Calculated properties

With r2SCAN+rVV10, we obtain for anatase-type TiO2 containing 1 interstitial H and 1 Ti-site Dy for every 16 formula units (lowest-energy configuration found, zero stress, space group Pm) (remark: not checked against measurements) an average bond length at the Ti sites of 1.944 Å, a shortest nearest-neighbour bond length at Ti sites of 1.825 Å, a Ti-site ECoN of 5.8, a Δr_max(Ti) from the ideal site of 0.17 Å, an average bond length at the Dy sites of 2.180 Å and a shortest nearest-neighbour bond length at Dy sites of 2.119 Å.